CdAgBi (P63mc) was studied in HISS, where its calculated energy gap equals 0.0 eV.
Within EV93, low cristobalite (silicon dioxide) ((100)-plane biaxial strain: +2%) is found to have a calculated energy gap of 5.7 eV. In the lab, unstrained SiO2 (phase not stated) shows a band gap of 9.0 eV (indirect).
Within HSE06 hybrid DFT, Fe3 Ni5 (#10) is found to have a calculated energy gap of 0.0 eV.
C2 Er2 La1 N1 (#164) was studied in HSE06 hybrid DFT, where its calculated energy gap equals 0.0 eV.
Lu3 S8 Y1 (#1) was studied in vdW-DF-C09, where its calculated energy gap equals 1.7 eV.
Au1 Ga1 Zr1 (#194) was studied in sX-LDA, where its calculated energy gap equals 0.0 eV.
Within TASK, Bi2 Ca2 S1 Sr2 (#139) (uniaxially strained by -4.5% along [001]) is found to have a calculated energy gap of 1.6 eV.
Within HSE06 hybrid DFT, Al1 Mo1 Nb1 Ti1 (#99) is found to have a calculated energy gap of 0.0 eV.
In1 S2 Ta1 (#187) was studied in HSEsol, where its calculated energy gap equals 0.0 eV.
Within HSE06 hybrid DFT, Bi1 Br1 Mg1 Se2 (#12) is found to have a calculated energy gap of 2.5 eV.
Ag1 F1 Ge1 Se1 (#129) was studied in r2SCAN meta-GGA, where its calculated energy gap equals 1.1 eV.
Within HSE06 hybrid DFT, Ba2 Ir1 N1 Zn1 (#123) (uniaxially strained by -1% along [110]) is found to have a calculated energy gap of 0.0 eV.